{"compound": "reaction Ru(C2H5)Cp(CO)2* → Ru(C2H5)(CO)2* + (Cp)* on Ru(10-15) precovered with 11.8 H per nm²", "system": "simulation cell of 1.69 nm² in the surface plane", "method": "r²SCAN+rVV10//rev-vdW-DF2", "remark": "the same calculation in rev-vdW-DF2 missed its lab check on clean surfaces' barriers; the barrier may be too high, as the path starts above the reactants' lowest state; DFT didn't follow the whole path; it binds differently on the clean surface; the clean surface's value is doubtful", "energy of the transition state less that on the clean surface, both relative to the gas [eV]": 1.84}
{"compound": "elementary step HI_ad → H_ad + I_ad on the Mo(110) surface in the presence of 1.8 coadsorbed CH₂CHCHCH₂ per nm²", "system": "simulation cell of 1.12 nm² in the surface plane", "method": "RPBE//rev-vdW-DF2", "remark": "the layer has a lower arrangement that the search missed; the clean surface was searched harder than the layer; the saddle is mainly another motion than the bond's breaking; the clean surface's value is doubtful", "energy of the transition state less that on the clean surface, both relative to the gas [eV]": 0.19}
{"compound": "reaction Rh(acac)(cod)* → Rh(CH3C(O)CHC(CH2)O)(cod)* + H* on Rh(211) precovered with 11.2 H per nm²", "system": "1.78 nm² cell, acac: acetylacetonate, cod: 1,5-cyclooctadiene", "method": "optB88-vdW//rev-vdW-DF2", "remark": "the same calculation in rev-vdW-DF2 missed its lab check on clean surfaces' barriers; the clean surface was searched harder than the layer; it binds differently on the clean surface", "energy of the transition state less that on the clean surface, both relative to the gas [eV]": 1.32}
{"compound": "the reaction Ir(cod)(Cp)* + O* → Ir(cyclo[CCHCHCHCH])(cod)* + OH* on Ir(211) precovered with 7.7 O per nm²", "system": "1.82 nm² cell, cod: 1,5-cyclooctadiene", "method": "RPBE//rev-vdW-DF2", "remark": "the barrier may be too low, as DFT didn't follow the whole path; the clean surface was searched harder than the layer; it binds differently on the clean surface; the clean surface's cell may differ in width", "energy of the transition state less that on the clean surface, both relative to the gas [eV]": 1.65}